DFT results

We ran HSE06+BSE on KNaSn2Br6 (R3, No. 146) and found that its refractive index at 589 nm with excitons is 2.529.
We ran HSE on PtNiCuAl3 (P3m1) (+2.4% uniaxial strain along [1-100]) and found that its density of states within about 0.2 eV of the Fermi level is 0.193 states/eV per atom and its uniaxial stress, positive in tension is 3.463 GPa.
When KNaZn2P2 (P4mm, No. 99) is calculated with r2SCAN+D3(BJ), the volume is 20 Å³ per atom.
We ran HSE on GeO2 (I4/m) and found that its calculated smallest direct gap is 4.971 eV. In experiments on GeO2 (rutile, P42/mnm), the optical gap is 5.35 eV (direct-allowed transition).
We ran HSE on Cs2CdZn2O4 (C2/m) and found that its calculated band gap is 2.7 eV.
We ran rVV10 on InPbCrF6 (P3, No. 143) (remark: doubtful) and found that its lattice constant c is 4.665 Å and its mean distance from the Pb site to its 3 nearest neighbours is 2.496 Å.
We ran HSE03 on ScAl2 (P6/mmm) and found that its volume is 18 Å³ per atom.
We ran HSE on Co2NiZnN (P4/mmm) and found that its elastic constant C13 is 98.24 GPa, its elastic constant C33 is 323.9 GPa, its elastic constant C44 is 66.95 GPa, its largest spin moment on one atom is 1.637 μB, its Poisson's ratio (Hill average) is 0.312 and its longitudinal speed of sound in a polycrystal is 5.804 km/s.
We ran CAM-B3LYP on In5Al2Sb7 (R3m, No. 160) and found that its calculated smallest direct gap is 2.816 eV.
When In3GaSe3S (R3m, No. 160) (shear strain of +3% between the [1-100] and [0001] directions) is calculated with HSE06+D3(BJ), the calculated smallest direct gap is 1.240 eV, the energy relative to the unstrained cell is 0.866 meV/atom and the shear stress is 0.329 GPa.
When In2BP3 (I-4m2) is calculated with DFT-LDA (remark: doubtful: the gap is so narrow that the bands may be crossed or inverted), the calculated smallest direct gap is 0.281 eV.
We ran DFT-LDA on BaPd2Ga (R-3m, No. 166) and found that its volume is 22 Å³ per atom.